Computed values

YZnPS, two-dimensional crystal by HLE17 => ionization energy 7.75 eV
PtTe [R-3m], point defect As_Te, 1 in 14 by r²SCAN+D3(BJ) => density of states within about 0.4 eV of the Fermi level 0.436 states/eV per atom
V2IrCoGe2 [Pm], point defect Pd_Ir (site 3 of 4), 1 in 8 by hybrid DFT (HSE06) => computed widest gap near the Fermi level 1.206 eV, computed gap between filled and empty levels 0.000 eV
Ca2BeN2 [I4/mmm], point defect O_N, 1 in 10 by hybrid DFT (HSE06) (remark: doubtful) => net spin moment of the cell 0.250 μB, largest spin moment on one atom 0.009 μB
Ru2Ir3Co2 [C2/m], (100) surface plane, 4.3 Å film by PBEsol+DMFT => largest lasting moment of a d shell in the paramagnet 1.255 μB, largest instantaneous moment of a d shell 1.799 μB, mass enhancement of the quasiparticles 2.292
Co4LiZnGe2 [P4/mmm] by DFT (r2SCAN) => lattice constant a 2.838 Å, lattice constant c 5.585 Å, density 8.367 g/cm³, mean distance to the nearest neighbour 2.425 Å, mean distance from Zn to its 14 nearest neighbours 2.631 Å, mean distance from Li to its 14 nearest neighbours 2.631 Å
Y2PtGa2 [C2/m] by DFT (PBEsol) (remark: without LO-TO splitting) => top optical phonon 220 cm-1
Ag2PO4 [Fddd], (001) surface, 11.8 Å film by HSEsol => density of states within about 0.2 eV of the Fermi level 0.274 states/eV per atom
WMnFeAl [F-43m], (110) surface, 4.1 Å film by DFT (r2SCAN) => net moment 1.00 μB/atom
Sc3Ni7B2 [C2/m] by PBEsol+DMFT => largest lasting moment of a d shell in the paramagnet 0.091 μB, largest instantaneous moment of a d shell 1.038 μB
ScHfZn2 [Fm-3m] by DFT (PBEsol) => lowest optical phonon at the zone centre (negative if imaginary) 143.4 cm⁻¹
Sr2MgAu4Ge3 [C222], point defect Ga_Ge (4-fold site), 1 in 9 by hybrid DFT (HSE06) => density of states within about 0.4 eV of the Fermi level 0.364 states/eV per atom
Ag7Cu [P-1], neutral point defect V_Ag (site 4 of 4), 24-atom cell, Cu-rich by hybrid DFT (HSE06) (remark: doubtful: it includes the strain energy of another functional's geometry) => defect formation energy 0.80 eV
HfVO4 [C2/m], (100) surface plane, 18.1 Å film by DFT (r2SCAN) => surface energy 1.11 J/m2
Cs5H4Br [C2/m], neutral point defect V_Cs (next to 6 H), 30-atom cell by DFT (PBEsol) => net spin moment of the cell 1 μB, largest spin moment on one atom 0.113 μB
ordered Ta0.5Nb0.5N [P-6m2] by DFT (PBEsol) => elastic constant C33 835.9 GPa, elastic constant C44 245.9 GPa, Poisson's ratio (Hill average) 0.219, longitudinal speed of sound in a polycrystal 7.572 km/s, transverse speed of sound in a polycrystal 4.541 km/s, elastic Debye temperature 680.1 K
MgIr8 [I4/mmm] by r²SCAN+D3(BJ) => density of states within about 0.2 eV of the Fermi level 0.919 states/eV per atom
MgLa2FeO6 [R-3], neutral Fe vacancy, 40-atom cell, from the pure elements by DFT (r2SCAN) (remark: doubtful) => defect formation energy 6.69 eV
ordered LaSe0.8S0.2 [I4/mmm], (100) surface plane, 8.5 Å film by hybrid DFT (HSE06) (remark: doubtful) => density of states within about 0.2 eV of the Fermi level 0.517 states/eV per atom
HgGa2Se2 [C2/m], (010) surface plane, 7.5 Å film by DFT (PBEsol) => ionization energy 4.72 eV
Cs2IrClBr5 [I4mm] by hybrid DFT (HSE06) => largest spin moment on one atom 0.673 μB
BaSrGeO4 [P2_1/m] by DFT (PBEsol) => shear modulus (Hill average) 20.32 GPa, Young's modulus (Hill average) 54.50 GPa, Poisson's ratio (Hill average) 0.341
TiPdGe [P-6m2], (11-20) surface plane, 8.5 Å film by DFT (r2SCAN) => surface energy 1.75 J/m2
Ta9Nb2 [C2/m], (001) surface plane, 10.9 Å film by hybrid DFT (HSE06) => density of states within about 0.2 eV of the Fermi level 1.032 states/eV per atom
Ni2Au3CuSn6 [P-31m], (11-20) surface, 7.2 Å film by hybrid DFT (HSE06) (remark: doubtful: it includes the strain energy of another functional's geometry) => surface energy 0.89 J/m2
Sr3AsSb [Pmmn] by DFT (PBEsol) => volume 34.5 Å³/atom
HfZrCu2Sn4 [P4mm], Y substituting for Zr, 1 in 4 by rVV10 => density of states within about 0.4 eV of the Fermi level 0.426 states/eV per atom
AlBAs2 [P-4m2], (100) surface plane, 9.1 Å film by hybrid DFT (HSE06) => computed band gap 0.62 eV
Fr2TaOCl5 [I4mm], (100) surface, 10.6 Å film by DFT (r2SCAN) => electron affinity 3.98 eV
Ba2TiSe4 [P21/m], neutral Ba vacancy (11-fold site), 28-atom cell by hybrid DFT (HSE06) (remark: doubtful: the moment doesn't fit the electron count, so bands are partly filled on this k-mesh) => computed widest gap near the Fermi level 2.340 eV, computed gap between filled and empty levels 0.000 eV, net spin moment of the cell 1.001 μB, largest spin moment on one atom 0.296 μB
Cu2SnTe3 [Cm] by BEEF-vdW => computed band gap 0.00 eV
Ni7GaAs2 [I4/mmm], (100) surface plane, 7.2 Å film by hybrid DFT (HSE06) (remark: doubtful: the cells may differ in a second way, such as a distortion that only some of them made, so their differences needn't come from the stated change) => work function 4.73 eV